First-principles data

At the r2SCAN + T-matrix and Boltzmann transport level, Pb on the Ga site in wurtzite gallium nitride in No. 186 (q = +1, defect density 1×10²⁰ cm⁻³, RTA at 300 K, without phonon-carrier scattering) (remark: this method missed its lab check on dopants that give free carriers; the defect's scattering is probably a little low) shows a cut-off frequency below which phonon modes account for 50% of the lattice heat conduction of 3.4 THz and a phonon mean free path (MFP) at which cumulative κ reaches 50% of the total of 160 nm.